Simulation summary

BLaPt2 in P6222, No. 180, (0001)-plane biaxial strain: +1.5%; PET-OMAD-S (machine-learned potential); strain energy per atom: 3.974 meV per atom; mean biaxial stress (tension positive): 2.442 GPa
BiS3Sb in C2, No. 5, (100)-plane biaxial strain: +3.6%; CHGNet 0.3.0 (machine-learned potential) (remark: doubtful: it relaxed to a cell whose proportions differ from the given one's by over 8%); strain energy per atom: 3.436 meV per atom; mean biaxial stress (tension positive): 0.495 GPa
TaNbN2 in P-6m2, +2% uniaxial strain along [0001], other dimensions held; PET-OMAD-S (machine-learned potential); strain energy per atom: 9.214 meV per atom; uniaxial stress σ (positive in tension): 13.49 GPa
SnPtTe4, sheet, +3.6% biaxial strain in its plane; MACE-MPA-0 (machine-learned potential); strain energy per atom: 19.94 meV per atom; avg. in-plane σ2D (tension > 0): 1.728 N/m
Ag2AsLi2Sb3Sn2 in Fmm2, No. 42, (100)-plane biaxial strain: -1.6%; PET-OMat-S (machine-learned potential); strain energy per atom: 2.686 meV per atom; mean biaxial stress (tension positive): -0.975 GPa
Ag3I2Na3O2 in P-4m2, No. 115, (001)-plane biaxial strain: +2%; PBEsol; strain energy per atom: 2.396 meV per atom; mean biaxial stress (tension positive): 1.061 GPa
FeSeS in Pmn21, +1.2% biaxial strain in the (100) plane; PET-OMAD-S (machine-learned potential); strain energy per atom: 4.149 meV per atom; mean biaxial stress (tension positive): 3.645 GPa
HfS2Se2Ti, two-dimensional (2D) nanosheet, ε_biax = +1.5% in plane; PET-OMat-S (machine-learned potential); strain energy per atom: 4.224 meV per atom; avg. in-plane σ2D (tension > 0): 1.181 N/m